DFT results

formula & symmetry & theory & remark & top optical phonon [cm-1] \\
\hline
MgBeMn2Te4 & R3m & DFT (PBEsol) & not the ground state; without LO-TO splitting & 454 \\
Br6 Cu2 Te1 & R-3, #148 & MACE-MPA-0+D3(BJ) (machine-learned potential) & without LO-TO splitting & 206 \\
Cu1 Sc3 Se7 Si1 & P6_3, #173 & PET-MAD-S 1.6+D3(BJ) (machine-learned potential) & without LO-TO splitting & 431 \\
Fe5WSi4 (iron tungsten silicide) & P4/mmm, #123 & PET-OMat-S (machine-learned potential) & without LO-TO splitting & 487 \\
Hg-Cu compound HgCu5 & Amm2, #38 & PET-MAD-S 1.6 (machine-learned potential) & without LO-TO splitting & 220 \\
Cr-Ru compound CrRu4 & I4/m, #87 & SevenNet-l3i5 (machine-learned potential) & without LO-TO splitting & 212 \\
ScBi2Te4 (scandium bismuth telluride) & R-3m, #166 & rVV10 & without LO-TO splitting & 216 \\
Ag-Sc-Pt-Ga compound AgScPt2Ga2 & P-3m1, #164 & PET-MAD-S 1.6 (machine-learned potential) & without LO-TO splitting & 236 \\
V-Al compound V2Al & I4/mcm, #140 & r2SCAN meta-GGA & doubtful; without LO-TO splitting & 539 \\
V2GaC (vanadium gallium carbide) & R-3m, #166 & HSE06 hybrid DFT & without LO-TO splitting & 727 \\
Sc6RuS2 & P-62m & MACE-MPA-0 (machine-learned potential) & without LO-TO splitting & 252 \\
ScMo2B6 (scandium molybdenum boride) & P6/mmm, #191 & SevenNet-l3i5 (machine-learned potential) & without LO-TO splitting & 857 \\
CsZnCoH6 & P312 & DFT-LDA & without LO-TO splitting & 1944 \\
Nb-Ag compound NbAg2 & P6/mmm, #191 & HSE06 hybrid DFT & without LO-TO splitting & 191 \\
AuPd4Sb (gold palladium antimonide) & R-3m, #166 & HSE06 hybrid DFT & without LO-TO splitting & 227 \\
Ru-Pt-Ag-Al compound RuPtAgAl & F-43m, #216 & MACE-MPA-0 (machine-learned potential) & without LO-TO splitting & 208 \\
BaCaSb (barium calcium antimonide) & P4/nmm, #129 & HSE06 hybrid DFT & without LO-TO splitting & 207 \\
Zn4SSe2Te & I-42m & PET-MAD-S 1.6 (machine-learned potential) & without LO-TO splitting & 288 \\
Y4Au3Sb (yttrium gold antimonide) & I4/mmm, #139 & DFT (PBEsol) & without LO-TO splitting & 173 \\
LaCoGaSi (lanthanum cobalt gallium silicide) & Cmcm, #63 & r2SCAN meta-GGA & without LO-TO splitting & 298 \\
LuInCr2O8 & P-3m1 & r2SCAN meta-GGA & without LO-TO splitting & 1030 \\
Co-Pt-Al compound CoPtAl6 & P-6m2, #187 & MACE-MPA-0 (machine-learned potential) & without LO-TO splitting & 436 \\
As1 Ga4 In3 N6 & Cm, #8 & PET-OMat-S (machine-learned potential) & without LO-TO splitting & 613 \\
ScNbO4 (scandium niobium oxide) & Cmmm, #65 & DFT-LDA & without LO-TO splitting & 820 \\
Ca2 La1 Pb3 Pd1 Pt2 & Amm2, #38 & DFT (PBEsol) & without LO-TO splitting & 183 \\
LiLuRhSb (lithium lutetium rhodium antimonide) & F-43m, #216 & BLYP & without LO-TO splitting & 312 \\
Al6 As1 N4 P1 & P3m1, #156 & DFT (PBEsol) & without LO-TO splitting & 765 \\
Hf1 La1 O6 P1 & P312, #149 & DFT (PBEsol) & without LO-TO splitting & 733 \\
InGa3Al4As8 (indium gallium aluminum arsenide) & R3m, #160 & MACE-MPA-0+D3(BJ) (machine-learned potential) & without LO-TO splitting & 358 \\
La4ZnAg5 & Amm2 & PET-MAD-S 1.6 (machine-learned potential) & without LO-TO splitting & 171 \\
Fe-Ga-Al compound Fe3GaAl2 & P4/mmm, #123 & DFT (PBEsol) & without LO-TO splitting & 345 \\
BaSrMn4O8 (barium strontium manganese oxide) & P-31m, #162 & PET-OMat-S (machine-learned potential) & without LO-TO splitting & 510 \\